Al2 Cu3 Ta1 (P4/mmm, tetragonal) by DFT-r2SCAN => DOS near EF (about ±0.2 eV) 0.288 states/eV per atom, Drude plasma energy ħω_p averaged over directions 5.657 eV, intraband plasma frequency ωp (E ∥ ab) 6.336 eV, c-axis unscreened plasma energy 3.965 eV, ρ0λ averaged over transport directions 12.67 10⁻¹⁶ Ω m², basal-plane ρλ 10.29 10⁻¹⁶ Ω m²